Compound  Space group  Case  Method  Remark  Result
ScRuSi  Pnma  -  DFT (PBEsol)  not checked against measurements  ballistic conductance per area (across the (001) plane) 0.542 ×10¹⁵ S/m²; ballistic conductance per area (across the (100) plane) 0.404 ×10¹⁵ S/m²; ballistic conductance per area (across the (010) plane) 0.672 ×10¹⁵ S/m²; ballistic conductance per area (across the (110) plane) 0.607 ×10¹⁵ S/m²; ballistic conductance per area (across the (101) plane) 0.489 ×10¹⁵ S/m²; ballistic conductance per area (across the (011) plane) 0.654 ×10¹⁵ S/m²
La6Pd13Zn4  Im-3m, #229  r2SCAN structure  r2SCAN + spin-orbit coupling  -  ballistic conductance per area (across the (001) plane) 0.261 ×10¹⁵ S/m²; ballistic conductance per area (across the (110) plane) 0.265 ×10¹⁵ S/m²; ballistic conductance per area (across the (111) plane) 0.269 ×10¹⁵ S/m²
LiCu2P2  I4/mmm, #139  r2SCAN structure  LAK  -  ballistic conductance per area (across the (001) plane) 0.430 ×10¹⁵ S/m²; ballistic conductance per area (across the (100) plane) 0.409 ×10¹⁵ S/m²; ballistic conductance per area (across the (110) plane) 0.445 ×10¹⁵ S/m²; ballistic conductance per area (across the (101) plane) 0.427 ×10¹⁵ S/m²; ballistic conductance per area (across the (111) plane) 0.440 ×10¹⁵ S/m²
thiospinel NiCo2S4  -  r2SCAN structure  DFT (PBEsol)  -  ballistic conductance per area (across the (001) plane) 0.277 ×10¹⁵ S/m²; ballistic conductance per area (across the (110) plane) 0.304 ×10¹⁵ S/m²; ballistic conductance per area (across the (111) plane) 0.321 ×10¹⁵ S/m²
LaNiSi2  Cmcm, #63  r2SCAN structure, axes c < a < b  DFT (PBEsol)  -  ballistic conductance per area (across the (001) plane) 0.590 ×10¹⁵ S/m²; ballistic conductance per area (across the (100) plane) 0.526 ×10¹⁵ S/m²; ballistic conductance per area (across the (010) plane) 0.363 ×10¹⁵ S/m²; ballistic conductance per area (across the (110) plane) 0.521 ×10¹⁵ S/m²; ballistic conductance per area (across the (101) plane) 0.550 ×10¹⁵ S/m²; ballistic conductance per area (across the (011) plane) 0.581 ×10¹⁵ S/m²
pyrite-type PtBi2  Pa-3, #205  r2SCAN structure  LAK  without dispersion, so weakly bound layers or chains may lie too far apart  ballistic conductance per area (across the (001) plane) 0.242 ×10¹⁵ S/m²; ballistic conductance per area (across the (110) plane) 0.237 ×10¹⁵ S/m²; ballistic conductance per area (across the (111) plane) 0.234 ×10¹⁵ S/m²
La11Ni4In9  Cmmm, #65  r2SCAN structure, axes c < a < b  DFT (PBEsol)  -  ballistic conductance per area (across the (001) plane) 0.350 ×10¹⁵ S/m²; ballistic conductance per area (across the (100) plane) 0.149 ×10¹⁵ S/m²; ballistic conductance per area (across the (010) plane) 0.178 ×10¹⁵ S/m²; ballistic conductance per area (across the (110) plane) 0.165 ×10¹⁵ S/m²; ballistic conductance per area (across the (101) plane) 0.342 ×10¹⁵ S/m²; ballistic conductance per area (across the (011) plane) 0.347 ×10¹⁵ S/m²
ZrBr  R-3m, #166  r2SCAN structure  r2SCAN meta-GGA  without dispersion, so weakly bound layers or chains may lie too far apart; its Fermi surface is small, so slight doping could change this greatly; it has a gap, or nearly one, in some functional, so may be no metal  ballistic conductance per area (across the (0001) plane) 0.00276 ×10¹⁵ S/m²; ballistic conductance per area (across the (10-10) plane) 0.0260 ×10¹⁵ S/m²; ballistic conductance per area (across the (11-20) plane) 0.0258 ×10¹⁵ S/m²; ballistic conductance per area (across the (10-11) plane) 0.0258 ×10¹⁵ S/m²